According to r2SCAN+rVV10//rev-vdW-DF2, the reaction Ru(CH3)Cp(CO)2(g) + 6 HCOOH(g) → Ru(s) + 14 CO(g) + 10 H2(g) (remark: this method missed its lab check, putting depositions too far uphill) has an E$_{elec}$(products) − E$_{elec}$(reactants) of 17.67 eV, a Δ$_{r}$G at 200 °C, p$_{i}$ = 1 bar for every gas of 3.79 eV, a Δ$_{r}$G at 300 °C, p$_{i}$ = 1 bar for every gas of 1.45 eV and a Δ$_{r}$G at 400 °C, p$_{i}$ = 1 bar for every gas of -0.89 eV.

At the rev-vdW-DF2 level, the reaction 4/3 AlH3(N(CH3)3)(g) + MoBr4(g) → Mo(s) + 4/3 AlBr3(g) + 4/3 N(CH3)3(g) + 2 H2(g) (remark: this method missed its lab check, putting depositions too far uphill) shows an E$_{elec}$(products) − E$_{elec}$(reactants) of -3.14 eV, a Δ$_{r}$G at 200 °C, p$_{i}$ = 1 bar for every gas of -4.51 eV, a Δ$_{r}$G at 300 °C, p$_{i}$ = 1 bar for every gas of -4.77 eV and a Δ$_{r}$G at 400 °C, p$_{i}$ = 1 bar for every gas of -5.04 eV.

According to optB88-vdW//rev-vdW-DF2, the reaction 1/2 [RhCl3]2(g) → Rh(s) + 3/2 Cl2(g) (remark: this method missed its lab check, putting depositions too far uphill) has an E$_{elec}$(products) − E$_{elec}$(reactants) of 1.01 eV, a Δ$_{r}$G at 200 °C, p$_{i}$ = 1 bar for every gas of 0.47 eV, a Δ$_{r}$G at 300 °C, p$_{i}$ = 1 bar for every gas of 0.37 eV and a Δ$_{r}$G at 400 °C, p$_{i}$ = 1 bar for every gas of 0.27 eV.

At the rev-vdW-DF2 level, the reaction 1/2 [IrCl3]2(g) + 3 HCOOH(g) → Ir(s) + 3 CO2(g) + 3/2 H2(g) + 3 HCl(g) (remark: this method missed its lab check, putting depositions too far uphill) shows an E$_{elec}$(products) − E$_{elec}$(reactants) of -1.86 eV, a Δ$_{r}$G at 200 °C, p$_{i}$ = 1 bar for every gas of -4.69 eV, a Δ$_{r}$G at 300 °C, p$_{i}$ = 1 bar for every gas of -5.16 eV and a Δ$_{r}$G at 400 °C, p$_{i}$ = 1 bar for every gas of -5.64 eV.